Mo3ReS8 (Pmm2), Bi substituting for Mo (site 1 of 3), 1 in 6
functional: r2SCAN+rVV10
density of electronic states g(E) within roughly 0.4 eV on either side of the Fermi level: 0.363 states/eV per atom

RuRhCoAl3 (Amm2), neutral Al vacancy (next to 2 Co, 4 Rh and 2 Ru), 24-atom cell
functional: GGA-PBEsol
density of electronic states g(E) within roughly 0.4 eV on either side of the Fermi level: 0.590 states/eV per atom

NbW2MoSe8 (P-6m2, No. 187)
functional: rev-vdW-DF2
density of electronic states g(E) within roughly 0.4 eV on either side of the Fermi level: 0.252 states/eV per atom

As4P (Cm), Sb substituting for As (site 3 of 8), 1 in 24
functional: PBEsol+D3(BJ)
density of electronic states g(E) within roughly 0.4 eV on either side of the Fermi level: 0.156 states/eV per atom

Hf5GaSn3 (P6_3/mcm, No. 193), substitutional Sc impurity at the Hf site (Sc_Hf) (8-fold site), on 1 of 20 sublattice sites
functional: LDA
density of electronic states g(E) within roughly 0.4 eV on either side of the Fermi level: 0.581 states/eV per atom

pyrite-type PtBi2 (Pa-3), Zn substituting for Pt, 12.5% Zn
functional: LDA
density of electronic states g(E) within roughly 0.4 eV on either side of the Fermi level: 0.410 states/eV per atom

A15 Nb3Pt
functional: LDA (VWN)
remark: doubtful
density of electronic states g(E) within roughly 0.4 eV on either side of the Fermi level: 1.035 states/eV per atom

V (Im-3m), neutral V vacancy, 32-atom cell
functional: LAK
density of electronic states g(E) within roughly 0.4 eV on either side of the Fermi level: 1.426 states/eV per atom